* gas-phase dissociation HfCl(OMe)3⁻ → Hf(OMe)3⁻ + Cl: ωB97M-V//ωB97X-D3(BJ) (remark: not checked against measurements; the ion is at best metastable; a dipole-bound anion wouldn't show in this basis) dissociation energy at 0 K 4.83 eV
* amorphous-phase InGaZnO4, In atom (with a share of the trapped electrons; neighbours O at 2.21 and 2.41 Å; nearest metal Zn at 3.42 Å; 3.1 Å from the defect) at interstitial H (charge -1; as a hydroxyl; nearest metals Ga at 2.4 Å, In at 2.5 Å, In at 2.7 Å, In at 2.9 Å and In at 3.1 Å): DFT-r2SCAN (remark: such values missed their lab check, which had only other elements; a learned potential made the glass; metals trap two of the electrons, and in HSE06 such forms are almost never as stable as charge +1; includes a lasting rearrangement of the glass) C_Q(¹¹⁵In) -306 MHz, asymmetry parameter of the nuclear quadrupole interaction 0.56